Simulation summary

| formula | symmetry | method | density [g/cm³] | energy above competing phases [meV/atom] | cohesive energy [eV/atom] | states at Fermi level [per eV per atom] |
|---|---|---|---|---|---|---|
| trigonal Ni2Ga2Ge | #156 | r²SCAN | 7.97 | 38 | 4.08 | 0.22 |